Calculated properties

| Formula | Symmetry | Case | Theory | Remark | Result |
|---|---|---|---|---|---|
| Fe2YGeSi | I4mm, no. 107 | biaxial ε∥ = +1.5%, (001) plane | HSE06 hybrid DFT | doubtful: it relaxed to a cell whose proportions differ from the given one's by over 8% | mean density of states in a window of roughly ±0.2 eV centred on EF 0.239 states/eV per atom; spin polarization near EF -24.64 %; largest atomic spin magnetic moment 3.083 Bohr magnetons; E(ε) − E(0) -286.6 meV/atom; average in-plane stress (σxx + σyy)/2 (tensile > 0) 3.721 GPa |
| VNiSi | P63/mmc | - | HSE06 hybrid DFT | - | mean density of states in a window of roughly ±0.2 eV centred on EF 0.455 states/eV per atom; isotropic shear modulus μ (Hill approximation) 78.02 GPa; modulus of elasticity (Hill average) 209.9 GPa; Poisson's ratio νH in the Hill approximation 0.345; polycrystalline longitudinal sound velocity 7.117 km/s; transverse acoustic velocity vT in polycrystalline form 3.460 km/s |
| AlCoTi2 | F-43m, no. 216 | - | r2SCAN+SOC | doubtful | mean density of states in a window of roughly ±0.2 eV centred on EF 0.760 states/eV per atom; largest atomic spin magnetic moment 1.277 Bohr magnetons; maximum absolute site-resolved orbital moment m_orb 0.043 Bohr magnetons |
| Au2RaCl6 | Immm, no. 71 | - | DFT (PBEsol) | - | mean density of states in a window of roughly ±0.2 eV centred on EF 0.144 states/eV per atom; isotropic shear modulus μ (Hill approximation) 7.38 GPa; modulus of elasticity (Hill average) 20.57 GPa; Poisson's ratio νH in the Hill approximation 0.394; polycrystalline longitudinal sound velocity 2.748 km/s; transverse acoustic velocity vT in polycrystalline form 1.149 km/s |
| Mg2ScCu | P4mm | - | DFT (PBEsol) | - | mean density of states in a window of roughly ±0.2 eV centred on EF 0.585 states/eV per atom; isotropic shear modulus μ (Hill approximation) 32.65 GPa; modulus of elasticity (Hill average) 81.45 GPa; second-order elastic constant C11 95.23 GPa; second-order elastic constant C12 28.48 GPa; second-order elastic constant C13 42.67 GPa |
| La4PAsSb2 | P2/m | +1% uniaxial strain along [001] | rev-vdW-DF2 | - | mean density of states in a window of roughly ±0.2 eV centred on EF 0.142 states/eV per atom |
| Mg2NbPd3 | P4/mmm | -1% biaxial strain in the (100) plane | DFT (PBEsol) | - | mean density of states in a window of roughly ±0.2 eV centred on EF 0.406 states/eV per atom; E(ε) − E(0) 2.366 meV/atom; average in-plane stress (σxx + σyy)/2 (tensile > 0) -2.581 GPa |
| HfRuFe4 | F-43m | - | WC | - | mean density of states in a window of roughly ±0.2 eV centred on EF 0.890 states/eV per atom; spin polarization near EF -21.63 %; largest atomic spin magnetic moment 2.389 Bohr magnetons |
| MoNbSi | Ima2, no. 46 | - | LDA (VWN) | - | mean density of states in a window of roughly ±0.2 eV centred on EF 0.842 states/eV per atom |
| MoZr2C | P-6m2, no. 187 | - | BEEF-vdW | - | mean density of states in a window of roughly ±0.2 eV centred on EF 1.030 states/eV per atom |
| NbTiSr2O6 | I4/m, no. 87 | uniaxially strained by +2% along [110] | HSE06 hybrid DFT | - | mean density of states in a window of roughly ±0.2 eV centred on EF 0.192 states/eV per atom |
| Al3CoNb3Si2 | P-62m, no. 189 | - | r2SCAN+rVV10 | - | mean density of states in a window of roughly ±0.2 eV centred on EF 0.431 states/eV per atom |
| Sn2Hg3Se2Te3 | R3m | - | HSE06 hybrid DFT | - | mean density of states in a window of roughly ±0.2 eV centred on EF 0.226 states/eV per atom |
| PtTe | R-3m, no. 166 | +1.6% (0001) biaxial strain, out-of-plane dimension fixed | rVV10 | - | mean density of states in a window of roughly ±0.2 eV centred on EF 0.521 states/eV per atom; Fermi-surface average of vF 7.123 10⁵ m/s; E(ε) − E(0) 7.324 meV/atom; average in-plane stress (σxx + σyy)/2 (tensile > 0) 2.858 GPa |
| Al5P3BiSb | R3m, no. 160 | - | DFT-LDA | - | mean density of states in a window of roughly ±0.2 eV centred on EF 0.071 states/eV per atom |
| NiHg | Pm-3m, no. 221 | - | DFT (PBEsol) | - | mean density of states in a window of roughly ±0.2 eV centred on EF 0.615 states/eV per atom; Fermi-surface average of vF 5.415 10⁵ m/s |